Computed values

At the r2SCAN level, an As_O center in α-PbO2-type SnO2 (1 of 16 replaced) shows an energy of substitution of 7.1 eV.
At the PET-MAD-S 1.6 (machine-learned potential) level, a Bi_Se center (site 2 of 3) in monoclinic Ga2Se3 (1 of 30 replaced) shows an energy of substitution of 2.1 eV.
According to r2SCAN+SOC, a Se_As center (site 2 of 2) in In4P2AsSb (Cm) (1 of 6 replaced) (remark: doubtful: it includes the strain energy of another functional's geometry) has an energy of substitution of 0.1 eV.
At the r2SCAN level, a Na_Ge center in α-quartz GeO2 (P3121) (1 of 9 replaced) shows an energy of substitution of 5.8 eV.
At the HSE06 level, an Ag_Sr center in WCa2SrN4 (Pmn21) (1 of 4 replaced) (remark: doubtful: it includes the strain energy of another functional's geometry) shows an energy of substitution of 5.0 eV.
According to LDA, a Mg_Sn center (next to 4 Si) in Si2GeSn (P1) (1 of 8 replaced) (remark: doubtful: it includes the strain energy of another functional's geometry) has an energy of substitution of 0.3 eV.
At the HSE06 level, a Pb_In center (site 4 of 4) in In7As5Sb2 (I-4m2) (1 of 14 replaced) shows an energy of substitution of 1.3 eV.
According to PBEsol, an Al_Ge center in NiSr2Ge (R3m) (1 of 7 replaced) has an energy of substitution of 1.0 eV.
At the PBEsol level, a Zr_Ti center (14-fold site) in SnTi2 (P63/mmc) (1 of 24 replaced) shows an energy of substitution of -0.3 eV.
At the PBEsol level, Se substituting for O (4-fold site) in Pb3O4 (Pbam) (1 in 16) (remark: doubtful: it relaxed to a cell whose proportions differ from the given one's by over 8%) shows an energy of substitution of 2.2 eV.
According to PBEsol, S substituting for C (6-fold site) in rhombohedral Al4C3 (R-3m) (1 in 21) has an energy of substitution of 0.8 eV.
At the PET-OMat-S (machine-learned potential) level, a Cu_Fe center (13-fold site) in Fe2Si (P-62m) (1 of 18 replaced) shows an energy of substitution of 0.6 eV.
According to r2SCAN+SOC, a Ge_Si center in Hf4SiN2 (Cmcm) (1 of 4 replaced) (remark: doubtful: it includes the strain energy of another functional's geometry) has an energy of substitution of 0.2 eV.
According to r2SCAN, a Pd_Ti center in TiS3 (P21/m) (1 of 8 replaced) (remark: doubtful: it includes the strain energy of another functional's geometry) has an energy of substitution of 4.7 eV.
According to LDA, a Te_As center (site 2 of 4) in In6NPAs4 (Pm) (1 of 8 replaced) (remark: doubtful: it includes the strain energy of another functional's geometry) has an energy of substitution of 0.1 eV.
According to MS1, a Sb_Te center (site 5 of 6) in Cd2MgTe3 (P3m1) (1 of 18 replaced) (remark: doubtful: it includes the strain energy of another functional's geometry) has an energy of substitution of 2.4 eV.
According to SevenNet-0 (machine-learned potential), a Co_Ni center in Zn6NiMn (P4/mmm) (1 of 4 replaced) has an energy of substitution of 0.5 eV.
According to rev-vdW-DF2, a Se_S center (site 2 of 3) in Hf3Sr2S8 (C2/m) (1 of 16 replaced) (remark: doubtful: it includes the strain energy of another functional's geometry) has an energy of substitution of 0.6 eV.
At the r2SCAN+rVV10 level, a Zr_Ca center in CaC6 (R-3m) (1 of 8 replaced) (remark: doubtful) shows an energy of substitution of 1.3 eV.
At the r2SCAN+SOC level, a Ga_Hg center (site 1 of 2) in Zn4Hg2S5Se (P3m1) (1 of 6 replaced) (remark: doubtful: it includes the strain energy of another functional's geometry) shows an energy of substitution of -0.3 eV.
According to PBEsol, Br substituting for F (site 3 of 4) in Ba2WO3F4 (Cc) (1 in 16) (remark: doubtful: the cell isn't fully relaxed) has an energy of substitution of 2.9 eV.
At the r2SCAN-L level, a Cd_Al center (next to 8 Al, 2 Nb, 1 Ta and 1 W) in Al9WNbTa (Fmm2) (1 of 27 replaced) (remark: doubtful: it includes the strain energy of another functional's geometry) shows an energy of substitution of 1.0 eV.
According to PBEsol, a Mg_Sn center in alpha-Sn (1 of 32 replaced) has an energy of substitution of 0.8 eV.
At the LDA level, a Ni_Cu center in CuUAs2 (P4/nmm) (1 of 8 replaced) (remark: doubtful: it includes the strain energy of another functional's geometry) shows an energy of substitution of -0.7 eV.
At the PBEsol level, C substituting for Ge (site 1 of 2) in GeSe2 (Fdd2) (1 in 12) shows an energy of substitution of 3.0 eV.
At the r2SCAN+SOC level, B substituting for C in tetragonal YC2 (I4/mmm) (1 in 16) shows an energy of substitution of 0.5 eV.
At the HSE06 level, a S_As center (next to 1 Al and 3 Ga) in Al2Ga2N3As (P1) (1 of 4 replaced) (remark: doubtful: it includes the strain energy of another functional's geometry) shows an energy of substitution of -0.8 eV.
At the LDA level, a Pb_Ag center in Ga4CuAg (P4/mmm) (1 of 4 replaced) (remark: doubtful: it includes the strain energy of another functional's geometry) shows an energy of substitution of 0.8 eV.
According to TM, a Mn_V center in IrV3Zr2 (R-3m) (1 of 12 replaced) (remark: doubtful: it includes the strain energy of another functional's geometry) has an energy of substitution of 0.0 eV.
At the PBEsol level, a Hg_Sb center in CrSbSe3 (Pnma) (1 of 8 replaced) shows an energy of substitution of 1.0 eV.
According to PBEsol, Ta substituting for Sc (site 2 of 2) in Sc3ZrPd12 (P4/mmm) (1 in 6) has an energy of substitution of 0.9 eV.
At the HSE06 level, Zn substituting for In in InGaSb2 (I-42d) (1 in 8) (remark: doubtful: it includes the strain energy of another functional's geometry) shows an energy of substitution of 0.6 eV.